Calculated properties

Formula & Theory & Remark & Energy of the transition state relative to the gas-phase reactant [eV] \\
\hline
*SiF3CH3 → *SiF2CH3 + *F over Mo(110) & RPBE//rev-vdW-DF2 & DFT didn't follow the whole path & 0.93 \\